First-principles data

GGA-PBEsol run on Ca-doped t-HfO2 (P42/nmc) with 3.12% cation substitution, 1.56% charge-compensating and 1.56% uncompensated O vacancies per O site, zero stress, one Hf31CaO62 special quasirandom structure (SQS) (remark: the same calculation in r2SCAN+rVV10 missed its lab check; the tetragonal cell is distorted, and is tetragonal only on average) finished: ε_r^S (static, mean) = 35.5, ε_min^S (static, smallest principal value) = 23.2, ε_2^S (static, ε_1^S ≤ ε_2^S ≤ ε_3^S, principal values) = 39.7, largest principal static dielectric constant at fixed strain = 43.6
r2SCAN+rVV10 run on polar Pca2₁ phase of Hf0.5Zr0.5O2 with 6.25 cat.% Mg and 12.5 cat.% Ta, zero stress, one Hf13Zr13Ta4Mg2O64 special quasirandom structure (SQS) finished: ε_r^S (static, mean) = 23.7, κ along the long axis a (static, fixed strain) = 20.8, static dielectric tensor component ε_22 at constant strain = 25.6, ε_c at fixed strain (static, polar axis) = 24.7
r2SCAN+rVV10 run on monoclinic Hf0.5Zr0.5O2 of space group P21/c doped with Gd (6.25% of cation sites) and Ti (3.12% of cation sites), compensated by vacancies on 1.56% of O sites, zero stress, one Zr15Hf14Gd2TiO63 special quasirandom structure (SQS) finished: ε_r^S (static, mean) = 18.8, ε_min^S (static, smallest principal value) = 15.9, ε_2^S (static, ε_1^S ≤ ε_2^S ≤ ε_3^S, principal values) = 19.4, largest principal static dielectric constant at fixed strain = 21.0
HSE run on polar orthorhombic (Pca21) ZrO2 with Mg on 6.25% of the cation sites and W on 6.25% of the cation sites, stress-free, one quasi-random Zr28Mg2W2O64 cell finished: ε_r^S (static, mean) = 26.7, κ along the long axis a (static, fixed strain) = 21.2, static dielectric tensor component ε_22 at constant strain = 28.8, ε_c at fixed strain (static, polar axis) = 30.2
HSE run on Mg-doped t-HfO2 (P42/nmc) with 3.12% cation substitution, 1.56% charge-compensating and 1.56% uncompensated O vacancies per O site, zero stress, one Hf31MgO62 special quasirandom structure (SQS) (remark: the same calculation in r2SCAN+rVV10 missed its lab check; the tetragonal cell is distorted, and is tetragonal only on average; the cell is held, and may deform if free; linear only in small fields; functionals disagree widely) finished: ε_r^S (static, mean) = 61.5, ε_min^S (static, smallest principal value) = 18.9, ε_2^S (static, ε_1^S ≤ ε_2^S ≤ ε_3^S, principal values) = 50.2, largest principal static dielectric constant at fixed strain = 115.6
r²SCAN run on Sr-doped t-HfO2 (P42/nmc) with 3.12% cation substitution, 1.56% charge-compensating and 1.56% uncompensated O vacancies per O site, zero stress, one Hf31SrO62 special quasirandom structure (SQS) (remark: the same calculation in r2SCAN+rVV10 missed its lab check; the tetragonal cell is distorted, and is tetragonal only on average) finished: ε_r^S (static, mean) = 29.2, ε_min^S (static, smallest principal value) = 21.6, ε_2^S (static, ε_1^S ≤ ε_2^S ≤ ε_3^S, principal values) = 31.9, largest principal static dielectric constant at fixed strain = 34.0
r2SCAN+rVV10 with PBEsol's Born charges and ε∞ run on 8-formula-unit BaZrO3 perovskite supercell with 1 Sc substituted for Zr and 1 F for O, minimum-energy configuration among those sampled, fully optimized, Pm symmetry, a ≤ b ≤ c in pseudocubic notation, monodomain, clamped-cell response at 0 K (remark: this method missed its lab check; the cell is polar, so this may be a frozen ferroelectric's response; its symmetry isn't settled) finished: average static dielectric constant = 43.4, static dielectric constant ε_0 in the a direction = 42.6, b-axis static dielectric constant = 42.5, static relative permittivity along the c axis = 45.2
r2SCAN+rVV10 with PBEsol's Born charges and ε∞ run on BaTiO3 perovskite (1 In replacing Ti, 1 H interstitial, 8-f.u. cell), lowest-energy configuration found, zero stress, space group P1, pseudocubic axes a ≤ b ≤ c, single-domain response at 0 K and constant strain (remark: this method missed its lab check; functionals disagree over twofold along one direction; the cell is polar, so this may be a frozen ferroelectric's response) finished: average static dielectric constant = 38.3, static dielectric constant ε_0 in the a direction = 52.6, b-axis static dielectric constant = 37.6, static relative permittivity along the c axis = 24.6
GGA-PBEsol run on tetragonal polymorph of ZrO2 (P42/nmc) with 3.12% of its cation sites taken by Si and 3.12% by Ce, zero stress, one Zr30SiCeO64 special quasirandom structure (SQS) (remark: the same calculation in r2SCAN+rVV10 missed its lab check) finished: ε_r^S (static, mean) = 42.8, ε_min^S (static, smallest principal value) = 22.9, ε_2^S (static, ε_1^S ≤ ε_2^S ≤ ε_3^S, principal values) = 51.8, largest principal static dielectric constant at fixed strain = 53.7
GGA-PBEsol run on perovskite SrZrO3:Ce (1 Ce_Zr per 8 f.u.), P-1, relaxed at zero stress, pseudocubic axes a ≤ b ≤ c, monodomain, mechanically clamped response at 0 K (remark: the same calculation in r2SCAN+rVV10 missed its lab check) finished: average static dielectric constant = 37.9, static dielectric constant ε_0 in the a direction = 42.4, b-axis static dielectric constant = 35.0, static relative permittivity along the c axis = 36.3
r2SCAN+rVV10 run on monoclinic Hf0.5Zr0.5O2 of space group P21/c doped with Gd (6.25% of cation sites) and Si (3.12% of cation sites), compensated by vacancies on 1.56% of O sites, zero stress, one Zr15Hf14Gd2SiO63 special quasirandom structure (SQS) finished: ε_r^S (static, mean) = 18.3, ε_min^S (static, smallest principal value) = 15.7, ε_2^S (static, ε_1^S ≤ ε_2^S ≤ ε_3^S, principal values) = 18.7, largest principal static dielectric constant at fixed strain = 20.6
DFT-LDA run on monoclinic (P21/c) HfO2 with Mg on 6.25% of the cation sites and Mo on 6.25% of the cation sites, stress-free, one quasi-random Hf28Mg2Mo2O64 cell finished: ε_r^S (static, mean) = 19.1, ε_min^S (static, smallest principal value) = 15.4, ε_2^S (static, ε_1^S ≤ ε_2^S ≤ ε_3^S, principal values) = 20.0, largest principal static dielectric constant at fixed strain = 21.9
DFT-LDA run on Pca2₁ Hf0.75Zr0.25O2 with 12.5% Y on cation sites, compensated by vacancies on 3.12% of O sites, zero stress, one Hf21Zr7Y4O62 special quasirandom structure (SQS) finished: ε_r^S (static, mean) = 23.4, κ along the long axis a (static, fixed strain) = 20.2, static dielectric tensor component ε_22 at constant strain = 23.7, ε_c at fixed strain (static, polar axis) = 26.3
r2SCAN+rVV10 with PBEsol's Born charges and ε∞ run on 8-formula-unit CaTiO3 perovskite supercell with 4 Na substituted for Ca and 4 Ta for Ti, one quasi-random atomic arrangement, lattice vectors frozen at their stress-free values, symmetry P1, pseudo-cubic axes a, b, c from shortest to longest, one domain at 0 K (remark: this method missed its lab check; the perovskite cell's tilts and polarity may come from its cation order; the cell is polar, so this may be a frozen ferroelectric's response; its force constants are noisier than usual; r2SCAN+rVV10 overestimates undoped CaTiO3's permittivity) finished: average static dielectric constant = 106, static dielectric constant ε_0 in the a direction = 131, b-axis static dielectric constant = 109, static relative permittivity along the c axis = 77.6
HSE run on polar Pca2₁ phase of HfO2 with 6.25 cat.% Y and 3.12 cat.% Mo, zero stress, one Hf29Y2MoO64 special quasirandom structure (SQS) finished: ε_r^S (static, mean) = 22.6, κ along the long axis a (static, fixed strain) = 19.1, static dielectric tensor component ε_22 at constant strain = 24.7, ε_c at fixed strain (static, polar axis) = 24.0
r2SCAN+rVV10 run on Sr-doped t-ZrO2 (P42/nmc) with 3.12% cation substitution, 1.56% charge-compensating and 3.12% uncompensated O vacancies per O site, zero stress, one Zr31SrO61 special quasirandom structure (SQS) (remark: this method missed its lab check) finished: ε_r^S (static, mean) = 47.2, ε_min^S (static, smallest principal value) = 21.5, ε_2^S (static, ε_1^S ≤ ε_2^S ≤ ε_3^S, principal values) = 57.1, largest principal static dielectric constant at fixed strain = 63.0
r2SCAN+rVV10 run on tetragonal P42/nmc phase of HfO2 with La (3.12% of cation sites) and Y (3.12% of cation sites), charge-balanced by vacancies on 1.56% of the O sublattice, zero stress, one Hf30LaYO63 special quasirandom structure (SQS) (remark: this method missed its lab check; the tetragonal cell is distorted, and is tetragonal only on average) finished: ε_r^S (static, mean) = 29.0, ε_min^S (static, smallest principal value) = 21.5, ε_2^S (static, ε_1^S ≤ ε_2^S ≤ ε_3^S, principal values) = 31.6, largest principal static dielectric constant at fixed strain = 33.8
GGA-PBEsol run on Al–Sc co-doped polar o-phase HfO2 (Pca2_1) with Al on 3.12% and Sc on 3.12% of cation sites, compensated by vacancies on 1.56% of O sites, zero stress, one Hf30AlScO63 special quasirandom structure (SQS) finished: ε_r^S (static, mean) = 22.0, κ along the long axis a (static, fixed strain) = 19.5, static dielectric tensor component ε_22 at constant strain = 24.2, ε_c at fixed strain (static, polar axis) = 22.3
GGA-PBEsol run on perovskite CaTiO3 supercell of 8 formula units with 1 Ti replaced by Mg and another 2 by Nb, lowest-energy configuration found, zero stress, space group P1, pseudocubic axes a ≤ b ≤ c, single-domain response at 0 K and constant strain (remark: the same calculation in r2SCAN+rVV10 missed its lab check; the cell is polar, so this may be a frozen ferroelectric's response; r2SCAN+rVV10 overestimates undoped CaTiO3's permittivity) finished: average static dielectric constant = 159, static dielectric constant ε_0 in the a direction = 159, b-axis static dielectric constant = 209, static relative permittivity along the c axis = 110
GGA-PBEsol run on Pca2₁ ZrO2 with 6.25% Ho on cation sites, compensated by vacancies on 1.56% of O sites, zero stress, one Zr30Ho2O63 special quasirandom structure (SQS) finished: ε_r^S (static, mean) = 26.5, κ along the long axis a (static, fixed strain) = 22.4, static dielectric tensor component ε_22 at constant strain = 28.3, ε_c at fixed strain (static, polar axis) = 29.0
r2SCAN+rVV10 run on polar orthorhombic (Pca21) Hf0.75Zr0.25O2 with Ge on 3.12% of the cation sites, zero stress, one Hf23Zr8GeO64 special quasirandom structure (SQS) finished: ε_r^S (static, mean) = 22.3, κ along the long axis a (static, fixed strain) = 19.2, static dielectric tensor component ε_22 at constant strain = 24.3, ε_c at fixed strain (static, polar axis) = 23.3
r2SCAN+rVV10 run on monoclinic (P21/c) Hf0.5Zr0.5O2 with Al on 12.5% of the cation sites and Mo on 6.25% of the cation sites, stress-free, one quasi-random Hf13Zr13Al4Mo2O64 cell finished: ε_r^S (static, mean) = 21.7, ε_min^S (static, smallest principal value) = 15.6, ε_2^S (static, ε_1^S ≤ ε_2^S ≤ ε_3^S, principal values) = 21.0, largest principal static dielectric constant at fixed strain = 28.5
GGA-PBEsol run on tetragonal P42/nmc HfO2 with Sc substituting 6.25% of the cation sites and H substituting 3.12% of the anion sites, zero stress, one Hf30Sc2O62H2 special quasirandom structure (SQS) (remark: the same calculation in r2SCAN+rVV10 missed its lab check; the cell is held, and may deform if free) finished: ε_r^S (static, mean) = 64.4, ε_min^S (static, smallest principal value) = 19.4, ε_2^S (static, ε_1^S ≤ ε_2^S ≤ ε_3^S, principal values) = 83.6, largest principal static dielectric constant at fixed strain = 90.2
GGA-PBEsol run on yttrium- and vanadium-doped TiO2 anatase (1 Y and 1 V in place of titanium in 16 formula units), lowest-energy configuration in the search, zero-stress geometry, symmetry P1, a ≤ b along the parent anatase axes, single-domain crystal at constant strain, 0 K (remark: the same calculation in r2SCAN+rVV10 missed its lab check; the cell is polar, so this may be a frozen ferroelectric's response) finished: average static dielectric constant = 45.8, static dielectric constant ε_0 in the a direction = 50.0, b-axis static dielectric constant = 57.0, static relative permittivity along the c axis = 30.2